[r2SCAN+rVV10] CsRuS₂ in #12: energy above hull (E_hull) = 66 meV atom⁻¹, cohesive energy of the solid = 4.24 eV per atom, density = 4.53 g/cc
[r2SCAN+rVV10] C9H21O4P in P63: oxygen 2p occupation number per atom = 4.9, occupied O 2p band centre relative to the VBM = -2.91 eV
[r2SCAN+rVV10] PaHTeS in #160: average Bader volume per Pa atom = 18.7 Å^3, average Bader volume per H atom = 6.0 Å^3, average Bader volume per Te atom = 36.5 Å^3, average Bader volume per S atom = 28.0 Å^3
[r2SCAN+rVV10] KNaOsBr₆ in #163: energy separation to the next valence band of the same spin = 0.01 eV
[r²SCAN] C14 PrMn2 in P63/mmc: imaginary part of the interband dielectric function at 3 eV = 11, imaginary part of the interband dielectric function at 5 eV = 5.8
[r²SCAN] BiInWO₆ in #163: electron band mass = 0.62 m₀
[r²SCAN] MnFeN2 in I-42d: μ_0M_s = 0.27 T, spin polarization at the Fermi level = -100 %
[r²SCAN] LaNb₂Ni₉ in #166: La 5d PDOS at EF (states/eV/La atom) = 0.33, La 4f PDOS at EF (states/eV/La atom) = 0.051, Nb 4d PDOS at EF (states/eV/Nb atom) = 0.82, Ni 3d PDOS at EF (states/eV/Ni atom) = 0.62
[r²SCAN] 8H-SiC: mn* parallel to the (001) plane = 0.34 m₀, electron effective mass me* along the c direction = 0.62 m₀; vs measured: SiC (4H, P63mc): electron mass 0.42 m_e (in the basal plane, axially averaged analysis, ODCR); SiC (6H, P63mc): electron mass 2 m_e (along c, M-L direction)
[r2SCAN+U] RbGaVF₆ in #149: nearest-neighbour bond length d(Ga–F) = 1.90 Å, nearest-neighbour bond length d(V–F) = 2.09 Å, nearest-neighbour bond length d(Rb–F) = 2.80 Å
[r²SCAN] YSc2Rh4Zn in R-3m: electric field gradient (EFG) Vzz at yttrium nuclei = 1.35 ×10²¹ V/m², EFG asymmetry parameter η at the Y site = 0.00, electric field gradient (EFG) Vzz at scandium nuclei = 0.87 ×10²¹ V/m², EFG asymmetry parameter η at the Sc site = 0.00, magnitude of the Sc quadrupole coupling constant = 4.61 MHz, Sc NQR frequency ν_NQR (highest line) = 0.988 MHz
[r²SCAN] NbNi₆Cu₅ in #10: volume = 11.4 Å³ per atom